Simulation summary

r²SCAN predicts that LaCuCmO$_{4}$ in I4mm, #107 has a formation energy of -2.80 eV/atom.